Computed values

| Compound | Case | Functional | Remark | Intensity-weighted centroid of the harmonic frequencies [1/cm] |
|---|---|---|---|---|
| SiO₂(101) (α-cristobalite, 4.9 single silanols/nm²) | band of the symmetric C-H stretch of CH3 bonded to C (6 modes per cell) at the reacting site after the step O-H* + Hf(NEt2)4 → O-Hf(NEt2)3* + HNEt2, 1.6 nm² cell | rev-vdW-DF2 | such values missed their lab check in r2SCAN+rVV10; the product may have lower forms | 2937 |